wurtzite GaN [P63mc, hexagonal], substitutional Sc on the Ga site complexed with substitutional Mn on the Ga site, charge 0, spin 2, about Cs symmetry, nucleus: Ga with 4 N at 1.94 to 1.95 Å, 3.28 Å from the atom with the most spin, mean of 2 alike
functional: DD-PBE0 on HSE06 geometries
quadrupole coupling eQVzz/h of ⁶⁹Ga: 5.17 MHz
net spin on the atom (in its Voronoi cell): 0.008 electrons

CoSi [P213, cubic], P on Si's site near Si on Co's site
functional: PBEsol + defect scattering theory
remark: not checked against measurements; only the initial slope, as a whole at.% may add far less; another form has nearly the same energy; may not be converged with the cell's size
residual resistivity in the dilute limit: 3260 μΩ cm per at.%

chlorine-terminated Si0.5Ge0.5 (100) in the 2×1 reconstruction with singly capped dimer atoms, one impact of a neutral 50 eV Ar atom, incident at 55° from the normal, on a line that passes 1.64 Å from Cl 2.0 Å above the top and 1.44 Å from Cl 1.9 Å above the top, slab at 0 K
functional: r2SCAN molecular dynamics
remark: not checked against measurements; one trajectory, not a mean
kinetic energy of the reflected Ar: 22.66 eV
share of its energy that the reflected Ar keeps: 45.3 %
exit angle of the reflected Ar (from the normal): 53 degrees
scattering angle of the reflected Ar (from its incident direction): 72 degrees

La- and P-codoped o-HfO2 (Pca2₁), La at 3.12% and P at 3.12% of the cation sublattice, stress-free, one Hf30LaPO64 SQS, monodomain, 1 = long axis, 3 = polarization direction with fluorite as the nonpolar reference
functional: HSE06
remark: not checked against measurements
elastic constant C11: 314 GPa
elastic constant C22: 369 GPa
elastic constant C33: 369 GPa
elastic constant C23: 133 GPa
elastic constant C13: 99 GPa
elastic constant C12: 120 GPa

a Si vacancy near the interface of HfO2/SiO2 on Si(001), 4.4 Å into the Si from interface 1, the upper (001) face of Si against SiO2, at a site bonded to 4 Si
functional: TASK
remark: one site in one model; one charge is only metastable; a nearby site is lower; a lower state of another sort isn't counted; a broken-symmetry spin state; the same calculation in HSE06 missed its lab check
transition level above valence band of Si (+1/0): -0.10 eV

a shorted capacitor of wurtzite Ga0.67Sc0.33N (0001) between Cu(111) electrodes, 8 cation planes thick, ordered alloy with zigzag chains of the rarer cation, fcc Cu strained to fit the film, abrupt single-domain model
functional: r2SCAN+rVV10
remark: not checked against measurements
lower principal strain of the electrode to fit the film (positive if tensile): -1.8 %
higher principal strain of the electrode to fit the film (positive if tensile): -1.8 %

SiH3Cl(ads) → SiH3(ads) + Cl(ads) on C54 TiSi2(111) (Si termination, C6H6 precoverage 1.7 nm⁻²), surface cell area 1.82 nm²
functional: r2SCAN+rVV10//rev-vdW-DF2
remark: the same calculation in rev-vdW-DF2 missed its lab check on clean surfaces' barriers; a pose with a barely broken bond is lower; an adsorbed state may be short-lived; only an estimate, as no saddle converged
activation barrier from the adsorbed reactant: 0.23 eV

wurtzite ZnO, substitutional Na on the Zn site complexed with substitutional Al on the Zn site, lowest-energy configuration for each charge state
functional: r²SCAN
remark: not checked against measurements
lowest principal value of the elastic dipole (positive if it expands the crystal) (charge 0): 0.1 eV
middle principal value of the elastic dipole (positive if it expands the crystal) (charge 0): 1.0 eV
highest principal value of the elastic dipole (positive if it expands the crystal) (charge 0): 2.4 eV

amorphous SnO2 network, reaction Sn-O + CH3OH → Sn-OCH3 + H-O of one molecule with one Sn-O bond, single 1.93 Å bond picked for low TS energy, attacked Sn 5-fold coordinated by O, leaving O 2-fold coordinated by Sn, bond angle at that O 141°
functional: PBE0-D3(BJ) on r2SCAN+rVV10 geometries
remark: a learned potential made the glass
theoretical gap of the cell at Γ (before the molecule comes): 3.08 eV
theoretical gap of the cell at Γ (with the molecule beside it, before it reacts): 3.27 eV

polar orthorhombic HfO2 [Pca21, orthorhombic], substitutional N on the O site complexed with substitutional La on the Hf site, lowest-energy configuration for each charge state
functional: r²SCAN
remark: not checked against measurements
transition level above valence band (+2/+1): 0.87 eV
pressure coefficient of the transition level's height above the valence band (+2/+1): -1 meV/GPa
pressure coefficient of the transition level's depth below the conduction band (+2/+1): 12 meV/GPa

an O vacancy near the interface of monoclinic HfO2(001) on amorphous SiO2, 1.5 Å into the monoclinic HfO2 from interface 1, at a site bonded to 3 Hf
functional: r²SCAN
remark: one site in one model; a lower state of another sort isn't counted; the same calculation in HSE06 missed its lab check
transition level above valence band of monoclinic HfO2 (+2/+1): 2.59 eV

oxygen vacancy near the interface of silicon (001) with SiO2, 0.1 Å into the Si from interface 1, total charge +1, reaction: Si-H-Si → Si-Si + H on a nearby anion
functional: HSE06
remark: one path at one site in one model; the products have a lower arrangement; not checked against measurements
reaction energy (final less initial state): 0.64 eV

hydroxylated α-Al2O3(0001), with 15.3 bridging OH per nm², C atom (bonded to 3 H and C; one of 3 alike) of intact adsorbed Ta(NtBu)(NMe2)3, coverage 0.73 per nm²
functional: HSE06 ΔSCF on r2SCAN+rVV10 geometries
remark: its lab check passed, but had no case like this
core-level C 1s binding energy (from the vacuum level of the adsorbate-free surface, calibrated to one measured line): 288.83 eV

Ru2Al3 [I4/mmm], free-standing 0.36 nm thick (101) film, 6 atomic layers, both faces Al-terminated and cut 0.58 Å above the next Al layer, 300 K, current along [1-1-1]
functional: r²SCAN
remark: not checked against measurements; partly reconstructed from the ideal cut
ballistic conductance per width (Fermi level shifted by -0.2 eV): 2.15 G₀/nm
ballistic conductance per width (Fermi level shifted by -0.1 eV): 1.84 G₀/nm
ballistic conductance per width (Fermi level shifted by +0.1 eV): 1.43 G₀/nm
ballistic conductance per width (Fermi level shifted by +0.2 eV): 1.54 G₀/nm

β-Si3N4 [P63/m, hexagonal], substitutional C on the Si site complexed with substitutional C on the Si site, spin magnetic moments of 0 and 1 μB in charge states 0 and -1, respectively, metastable in charge state 0
functional: r²SCAN
remark: one charge is never the lowest (negative U); the pair isn't bound at some charges
mass-weighted displacement ΔQ between the charge states (0/-1): 0.94 amu^½ Å
largest displacement of an atom between the charge states (0/-1): 0.12 Å

non-crystalline In-Zn oxide of metal composition In:Zn = 5:1, O atom (bonded to 2 In and 2 Zn; 2.48 Å from the defect) at interstitial H (charge -1; as H on metal; nearest metals In at 1.9 Å, In at 2.0 Å, In at 2.9 Å, Zn at 3.1 Å and Zn at 3.4 Å)
functional: LAK on r2SCAN geometries
remark: such values missed their lab check; a learned potential made the glass; usually not the lowest form at this charge
quadrupole coupling C_Q of ¹⁷O: 2.38 MHz

vapor-phase conversion of TiH3F and BH3 into TiH4 and BH2F by exchange of ligands
functional: PBE0-D3(BJ)//ωB97X-D3(BJ)
remark: not checked against measurements
reaction enthalpy at 298 K: 96.2 kJ/mol

CO on TiN(111) covered by a full layer of F at the positions the next N atoms would take, coverage 1.08 × 10¹⁴ cm⁻², molecular state
functional: vdW-DF2
remark: an idealized termination; a bond of the surface opens
shortest bond from adsorbate C to surface Ti: 1.90 Å

diamond cubic Si, N interstitial complexed with a substitutional Bi impurity, charge +1, spin 1/2, about Cs symmetry, nucleus: Si with 3 Si at 2.34 Å and 1 Bi at 2.71 Å, 6.0 Å from the atom with the most spin
functional: HSE06
remark: sensitive to the k-mesh; the isotropic part lacks core polarization
isotropic ²⁹Si hyperfine coupling a: -70.2 MHz
axial ²⁹Si hyperfine coupling b (A∥ = a + 2b): -20.9 MHz

surface step Ir(hfac)* + O* → Ir(CF3C(O)CC(CF3)O)* + OH* on Ir(100), hfac: hexafluoroacetylacetonate
functional: rev-vdW-DF2
remark: this method puts whole depositions too far uphill
reaction energy (each species adsorbed separately): -0.35 eV

non-crystalline Ga-Zn oxide of metal composition Ga:Zn = 1:1, Ga atom (bonded to 4 O; 3.15 Å from the defect) at interstitial H (charge +1; as a hydroxyl; nearest metals Zn at 2.4 Å, Ga at 2.4 Å, Zn at 2.4 Å, Ga at 2.6 Å and Zn at 3.0 Å)
functional: r²SCAN
remark: not checked against measurements; a learned potential made the glass; without the cell's charged background, about 0.2 eV higher per unit of positive charge; with the core hole its sign may differ
initial-state Ga 1s binding-energy shift (relative to its element's mean in the defect-free film): -0.19 eV
initial-state Ga 1s binding-energy shift (relative to the same atom without the defect): 0.07 eV

Zn0.67Mg0.33O:Sc with compensating cation vacancies, layered hexagonal with the layers fixed flat, cation-site fractions 12.5% Sc and 6.25% vacant, stress-free, Zn23Mg16Sc6O48 SQS supercell, one configuration
functional: r2SCAN+rVV10
volume per cation site: 22.79 Å³
c/a ratio: 1.243

a-InGaZnO (In:Ga:Zn = 3:2:1), O atom (bonded to 2 In and 2 Zn; 3.54 Å from the defect) at an O vacancy holding one H (charge +1; as H on metal; the missing O was bonded to 1 In, 2 Ga and 1 Zn; nearest metals Ga at 1.9 Å, In at 2.4 Å, Zn at 2.5 Å, Ga at 2.6 Å and Ga at 3.5 Å)
functional: LAK on r2SCAN geometries
remark: such values missed their lab check; a learned potential made the glass
quadrupole coupling C_Q of ¹⁷O: 2.86 MHz

amorphous In-Ga-Zn oxide (In:Ga:Zn = 1:4:1), O atom (bonded to 2 In and 1 Ga; 2.61 Å from the defect) at an O vacancy holding two H (charge +2; as one H on metal and a hydroxyl; the missing O was bonded to 3 Ga; nearest metals Ga at 1.5 Å, Zn at 2.9 Å, Ga at 3.0 Å, Ga at 3.0 Å and Ga at 3.0 Å)
functional: LAK on r2SCAN geometries
remark: such values missed their lab check; a learned potential made the glass; includes a lasting rearrangement of the glass
quadrupole coupling C_Q of ¹⁷O: 5.16 MHz